Simulation summary

Ti4InSnN2 (space group P-6m2); DFT-r2SCAN; bare conduction-electron plasma energy Ep: 3.71 eV; lowest bare plasma energy over all polarisations: 2.28 eV; lowest plasmon energy: 14.61 eV; total solar absorptance of an opaque surface: 44 %; VLT (10 nm film): 22 %; spectral width of the hyperbolic regime: 0.00 eV